Calculated properties

[transition-state theory on RPBE with r2SCAN+rVV10's prefactor] one Ti adatom on the Mo(110) surface biaxially compressed by 3% (remark: not checked against measurements): rate per path of hopping in the easiest direction (25 °C) = 1.6e+07 s⁻¹, rate per path of hopping in the easiest direction (100 °C) = 1.8e+08 s⁻¹, rate per path of hopping in the easiest direction (250 °C) = 3e+09 s⁻¹, rate per path of hopping in the easiest direction (400 °C) = 1.4e+10 s⁻¹
[PBE0-D3(BJ)/SMD//B3LYP-D4] water attack on cluster-modeled SiO2 (SiF3-OSiH3) with Si-O bond rupture in aqueous solution, microsolvated by 6 additional waters, in pure water, associative channel (remark: this method missed its lab check; no saddle was found, so a constrained structure stands in for it): Gibbs energy of the first transition state relative to the separated reactants (Si-O forms, 25 °C) = 26.4 kJ/mol, Gibbs energy of the third transition state relative to the separated reactants (Si-O breaks and 2 H transfers, 25 °C) = 23.6 kJ/mol
[PBEsol] α-cristobalite SiO2(101) slab bearing 4.9 single silanols (≡Si-OH) per square nanometer of surface, band of the symmetric C-H stretch of CH2 bonded to C and N (mixed with the symmetric C-H stretch of CH3 bonded to C; one mode per cell) at the reacting site after the step O-H* + SiMe3(NEt2) → O-SiMe2(NEt2)* + CH4, 1.6 nm² surface cell (remark: the product may have lower forms): mean length of the stretching bonds = 1.105 Å
[r2SCAN] aluminum arsenide (F-43m), Al-site Fe in the core of the 30° Al-core Shockley partial, Burgers vector 1/6⟨112⟩, line along ⟨110⟩, glide plane (111), core structure: glide set, with its core atoms paired along the line, one defect per 16.1 Å of line (remark: this method missed its lab check in Si; includes the potential of a charged line, which depends on the cell): binding energy to the dislocation (positive if they attract, Fermi level at mid-gap, charge +1 at the core and -1 in the bulk) = 0.65 eV, binding energy to the dislocation (positive if they attract, charge -1) = 0.10 eV
[HSE06] monoclinic ZrO2 (P21/c), Ag on Zr's site, charge 0, spin 1/2, about C1 symmetry, nucleus: O with 3 Zr at 2.08 to 2.18 Å, 2.7 Å from the atom with the most spin (remark: a lower, rearranged state exists): net p spin on the atom (in its PAW sphere) = 0.021 electrons
[r2SCAN] titanium mononitride (Fm-3m), cleavage along a (100) plane doped with F at N sites, F at 2.79 atoms per nm² = 1 per 4 primitive cells of the plane, no net charge, fracture between atomic planes spaced 2.12 Å, Ti+N-terminated on both sides (remark: not checked against measurements): change in the rigid work of separation per F atom (from the pure crystal's) = -0.65 eV, peak traction (in rigid separation) = 29.2 GPa, relative change in the peak traction (from the pure crystal's) = -8.9 %
[optB88-vdW//rev-vdW-DF2] HCN* → CN* + H* on Al/Ru-terminated RuAl(110) (remark: the same calculation in rev-vdW-DF2 missed its lab check): activation barrier from the adsorbed reactant = 1.01 eV, energy of the transition state relative to the gas-phase reactant = -1.15 eV
[r2SCAN] a-In–Ga–Zn–O with cation ratio In:Ga:Zn = 1:1:4, O atom (bonded to 1 In, 1 Ga and 1 Zn at 1.84 to 2.11 Å), defect-free, melt-quenched sample 6 (remark: such values missed their lab check; a learned potential made the glass): quadrupole coupling C_Q of ¹⁷O = 4.02 MHz, field-gradient asymmetry η = 0.31
[r2SCAN on HSE06 geometries] h-BN (P63/mmc), Be on B's site, at the measured lattice, charge 0, spin 1/2, about C2v symmetry, nucleus: N with 3 B at 1.44 to 1.45 Å, 2.45 Å from the atom with the most spin, mean of 2 alike: quadrupole coupling eQVzz/h of ¹⁴N = -0.51 MHz, net spin on the atom (in its Voronoi cell) = 0.044 electrons
[transition-state theory on HSE06-D3(BJ)//r2SCAN+rVV10] (10-10) surface of AlN with one NH2 group on each outermost aluminum atom and one hydrogen atom on each outermost nitrogen atom, reaction N-AlMe(OiPr)* + NH2 → N-Al(OiPr)(CH2)* + NH3 (hydrogen abstraction by a radical; following N-H* + AlMe2(OiPr) → N-AlMe(OiPr)* + CH4; the grafted Al is bonded to one N and one NH2 of the surface), cell area 0.93 nm² (remark: not checked against measurements): log10 of the rate constant of crossing the barrier in s⁻¹ (from the adsorbed state, 300 °C) = 10.8, log10 of the rate constant of crossing the barrier in s⁻¹ (from the adsorbed state, 400 °C) = 11.2
[HSE06] 4H-silicon carbide, complex of F replacing C and vanadium replacing Si, 4H polytype, charge -1, spin 3/2, on the hexagonal site of Si and the quasi-cubic site of C, about Cs symmetry, nucleus: F with 1 Si at 1.62 Å and 1 V at 1.97 Å, part of the defect, 1.97 Å from the atom with the most spin (remark: in a test radical the isotropic part was over 25% off the all-electron value): principal ¹⁹F hyperfine value (smallest in size) = -7.54 MHz, principal ¹⁹F hyperfine value (middle in size) = -14.1 MHz, principal ¹⁹F hyperfine value (largest in size) = 53.0 MHz, core-polarization part of the isotropic ¹⁹F hyperfine coupling = -13.7 MHz
[ωB97X-D3(BJ)] the reactant complex of the gas-phase protolysis NbH3Cp2 + HI → NbH3CpI + CpH, singlet: H-C distance (bond that the reaction forms) = 2.76 Å, H-C Mayer bond order (bond that the reaction forms) = 0.00
[harmonic transition-state theory on RPBE//rev-vdW-DF2] reaction RhCl(CO)2* → RhCl(CO)* + CO* on Si-terminated MnP-type RhSi(011) (axes b < a < c) precovered with 7.6 Cl per nm², supercell area of 1.58 nm² (remark: the layer rearranges into a higher form than its reference, and a lower one may exist; an adsorbed state may be short-lived; may be too fast, as any rise to the separated fragments isn't counted; the reactant is unbound in this method, so this means little): log10 of the forward rate constant in s⁻¹ (200 °C) = 9.3, log10 of the forward rate constant in s⁻¹ (300 °C) = 10.0, log10 of the forward rate constant in s⁻¹ (400 °C) = 10.5
[harmonic transition-state theory on r2SCAN+rVV10//rev-vdW-DF2] the reaction NHNH* → 2 NH* on Ir(100) (remark: the same calculation in rev-vdW-DF2 missed its lab check on barriers): log10 of the forward rate constant in s⁻¹ (200 °C) = 7.6, log10 of the forward rate constant in s⁻¹ (300 °C) = 8.6, log10 of the forward rate constant in s⁻¹ (400 °C) = 9.4, log10 of the backward rate constant in s⁻¹ (300 °C, per site at unit coverages) = 1.7, log10 of the reaction probability per collision from the gas (300 °C) = 0.0
[rev-vdW-DF2 on r2SCAN+rVV10 geometries] GeSe (amorphous), reaction Ge-Se + NH3 → Ge-NH2 + H-Se of one molecule with one Ge-Se bond, lowest identified by screening such bonds (remark: the same calculation in r2SCAN+rVV10 missed its lab check on reaction energies; a learned potential made the glass): reaction energy (from the free gas and the empty glass, negative if favourable) = 0.43 eV
[r2SCAN on HSE06 geometries] anatase titania (I41/amd), Co replacing Ti (Co_Ti), charge 0, spin 1/2, about C2v symmetry, nucleus: O with 1 Co at 1.92 Å and 2 Ti at 1.92 Å, 1.92 Å from the atom with the most spin (remark: a lower, rearranged state exists; the sign means little, as η is near 1): quadrupole coupling eQVzz/h of ¹⁷O = -3.99 MHz
[LAK on r2SCAN geometries] Ga-Zn-O in the amorphous phase (Ga:Zn at. ratio 5:1), O atom (bonded to 3 Ga; 2.63 Å from the defect) at an O vacancy holding two H (charge +2; as one H on metal and a hydroxyl; the missing O was bonded to 3 Ga; nearest metals Ga at 1.6 Å, Ga at 2.6 Å, Ga at 3.0 Å, Ga at 3.3 Å and Ga at 3.3 Å) (remark: such values missed their lab check; a learned potential made the glass): quadrupole coupling C_Q of ¹⁷O = 5.09 MHz
[r2SCAN+rVV10] 6-cation-layer free-standing (0001) slab of hexagonal wurtzite ZnO (P63mc), 2×2 lateral cell of 36 Å², positive face decorated with OH⁻ and negative face with H⁺, 1 per face per cell (remark: not checked against measurements): effective coordination number in cation layer 1 (counted from the polarization's positive face) = 3.5, effective coordination number in cation layer 2 (counted from the polarization's positive face) = 3.8, effective coordination number in cation layer 3 (counted from the polarization's positive face) = 3.9, effective coordination number in cation layer 4 (counted from the polarization's positive face) = 3.9, effective coordination number in cation layer 5 (counted from the polarization's positive face) = 3.9, effective coordination number in cation layer 6 (counted from the polarization's positive face) = 3.7
[HSE06 on r2SCAN geometries] amorphous In-Ga-Zn oxide (In:Ga:Zn = 10:1:1), O atom (bonded to 2 In and 1 Ga; 3.12 Å from the defect) at an O vacancy holding two H (charge +2; as one H on metal and a hydroxyl; the missing O was bonded to 3 In and 1 Ga; nearest metals Ga at 1.8 Å, In at 2.2 Å, In at 2.5 Å, In at 2.8 Å and In at 3.6 Å) (remark: such values missed their lab check; a learned potential made the glass; includes a lasting rearrangement of the glass): quadrupole coupling C_Q of ¹⁷O = 5.12 MHz
[DD-r2SCAN] beta-silicon nitride, complex of C replacing Si and a vacancy on the N sublattice (C_Si–V_N), N site, CN = 3 (Si), d_avg = 1.73 Å, M = 0 μB (q = +3), 1 μB (q = +2) (remark: one charge is never the lowest (negative U)): mass-weighted displacement ΔQ between the charge states (+3/+2) = 3.98 amu^½ Å, largest displacement of an atom between the charge states (+3/+2) = 0.51 Å
[DD-PBE0 on HSE06 geometries] HfZrO4 (Pc), Sr on Hf's site next to a vacancy of O, polar orthorhombic phase, Hf and Zr in alternate (001) planes, charge +1, spin 1/2, on the O site with 2 Hf and 1 Zr at a mean 2.11 Å, about C1 symmetry, nucleus: O with 1 Hf at 2.11 Å, 2 Zr at 2.17 to 2.18 Å and 1 Sr at 2.72 Å, 2.67 Å from the atom with the most spin (remark: this charge is never the stable one; the sign means little, as η is near 1): quadrupole coupling eQVzz/h of ¹⁷O = -1.64 MHz
[r2SCAN with HSE06 band edges] normal spinel magnesium aluminum oxide, interstitial K (K_i) (remark: a lower state may be missing): highest stable charge = 1 e, lowest stable charge = 0.00 e
[r2SCAN] amorphous Ga-Zn oxide (Ga:Zn = 2:1), Ga atom (bonded to 5 O; to 4 O without the defect; 2.85 Å from the defect) at interstitial H (charge -1; as H on metal; nearest metals Zn at 1.7 Å, Ga at 1.7 Å, Ga at 2.8 Å, Ga at 3.0 Å and Ga at 3.4 Å) (remark: not checked against measurements; a learned potential made the glass; usually not the lowest form at this charge; without the cell's charged background, about 0.2 eV higher per unit of positive charge; with the core hole its sign may differ): initial-state Ga 1s binding-energy shift (relative to its element's mean in the defect-free film) = 0.55 eV, initial-state Ga 1s binding-energy shift (relative to the same atom without the defect) = 0.24 eV
[r2SCAN] hexagonal gallium(III) nitride, complex of Mn replacing Ga and interstitial Be (Mn_Ga–Be_i), charge +1, Cs symmetry, local vibrational mode: the 6th highest of 7, in a phonon gap (remark: its lab check passed, but had no case like this): harmonic wavenumber = 461 cm-1